Simulation summary

hybrid DFT (HSE06) predicts that a pair made of P at the C position and a vacancy on the Si sublattice (PC–VSi) in 4H-SiC in P63mc (remark: P_C–v_Si can rearrange into a lower defect; v_Si(-4) may not be converged; v_Si can rearrange into a lower defect) has an E_bind for (P(C)–V(Si))^{3-} formed from P(C)^{+} + V(Si)^{4-} (positive if bound) of 3.94 eV.
DFT (r2SCAN) predicts that a random substitutional alloy of Sn0.05Hf0.95O2 in P21/c has an E_f of -3.70 eV atom⁻¹.
r2SCAN with HSE06 band edges predicts that Mo at the vanadium position (Mo(V)) in triclinic Mg2V2O7 (Wyckoff position 2i (0.46, 0.15, 0.36)) (remark: further charges may be stable) has a photoluminescence linewidth at 300 K for recombination of a valence-band hole with the defect in charge state 0 of 0.56 eV.
r2SCAN+rVV10 gives the (011) Ba2SiSe4 surface in P21/m (top layer Ba, then 2 Se) a shift of the outer Ba atoms toward the vacuum, relative to the slab midplane of -0.38 Å.
r2SCAN+rVV10 predicts that the (0001) TaS2 surface in R-3m (top layer S, then Ta) has a shift of the outer S atoms toward the vacuum, relative to the slab midplane of 0.03 Å.
r2SCAN with HSE06 band edges gives Sr2Bi2O5 in P21/m a depth of the n-type pinning level below E_C of 0.07 eV.
r2SCAN+rVV10 with HSE06 band edges predicts that Se at the As position (SeAs) in anorpiment (As2S3) in P-1 (Wyckoff position 2i (0.06, 0.14, 0.33)) has a number of unpaired electrons in the +1 charge state of 0.00, a number of unpaired electrons in the 0 charge state of 1 and a number of unpaired electrons in the -1 charge state of 0.00.
hybrid DFT (HSE06) predicts that a pair made of C at the O position and W at the Hf position (CO–WHf) in monoclinic HfO2 (remark: C_O–W_Hf(+5) has rearranged away from the named sites; C_O–W_Hf can rearrange into a lower defect) has an E_bind for (C(O)–W(Hf))^{5+} formed from C(O)^{3+} + W(Hf)^{2+} (positive if bound) of -0.26 eV.